First-principles data

| formula | symmetry | system | theory | result |
|---|---|---|---|---|
| La3NTeSe(010) surface | P21/m, No. 11 | slab thickness = 6.3 Å | r²SCAN | density of electronic states g(E) within roughly 0.2 eV on either side of the Fermi level 0.743 states/eV per atom |
| Mg3La2Zn3(11-20) surface | R3m, No. 160 | slab thickness = 7.5 Å | r²SCAN | density of electronic states g(E) within roughly 0.2 eV on either side of the Fermi level 0.672 states/eV per atom |
| Cr5Mn | C2/m | - | HSE06 | density of electronic states g(E) within roughly 0.2 eV on either side of the Fermi level 0.544 states/eV per atom |
| Ti2IrGe2(001) surface | C2/m, No. 12 | slab thickness = 8.4 Å | PBEsol | density of electronic states g(E) within roughly 0.2 eV on either side of the Fermi level 0.639 states/eV per atom |
| La2PtGa(010) surface | P21/m, No. 11 | slab thickness = 10.8 Å | HSE06 | density of electronic states g(E) within roughly 0.2 eV on either side of the Fermi level 0.714 states/eV per atom |
| BaSrAl2 | Cmcm, No. 63 | - | MS1 | density of electronic states g(E) within roughly 0.2 eV on either side of the Fermi level 0.468 states/eV per atom |
| Y6MnSn2(10-10) surface | P-62m, No. 189 | slab thickness = 7.0 Å | HSE06 | density of electronic states g(E) within roughly 0.2 eV on either side of the Fermi level 0.434 states/eV per atom; spin polarization around the Fermi energy -52.62 %; largest atomic spin magnetic moment 4.319 μB |
| palladium silicide(100) surface | P4/nmm, No. 129 | slab thickness = 5.6 Å | TM | density of electronic states g(E) within roughly 0.2 eV on either side of the Fermi level 0.439 states/eV per atom |
| Sr3Pt4Ge2 | C2/m, No. 12 | - | HSE06 | density of electronic states g(E) within roughly 0.2 eV on either side of the Fermi level 0.338 states/eV per atom |
| La3Y2Au3 | - | (001) film, approximately 11 Å thick, indexed in the ordered unit cell, with Sc on the outermost Y sites | PBEsol | density of electronic states g(E) within roughly 0.2 eV on either side of the Fermi level 1.643 states/eV per atom |
| Nb5Pd4As4 | I4/m | (110) surface, 7.4 Å film | vdW-DF2 | density of electronic states g(E) within roughly 0.2 eV on either side of the Fermi level 0.489 states/eV per atom |
| TiNb | P4/nmm | (110) surface, 4.6 Å film | PBEsol | density of electronic states g(E) within roughly 0.2 eV on either side of the Fermi level 1.354 states/eV per atom |